First-principles data

MoMnAs (P4/nmm), ε_[100] = +1.5%, uniaxial; DFT (PBEsol); electronic density of states near the Fermi level (within about 0.4 eV): 0.731 states/eV per atom; highest spin moment of any atom: 2.879 μ_B; strain energy: 0.444 meV atom⁻¹; uniaxial stress (tension positive): 0.691 GPa